Simulation summary

According to r2SCAN+U, MnHfB2O6 [#148] has a computed smallest valence-to-conduction band separation at the same k-point of 4.36 eV.